DFT results

TiAg [Pmma, #51] (+1.2% equibiaxial strain in (010)) was studied in HSE03, where its computed E_gap equals 0.00 eV.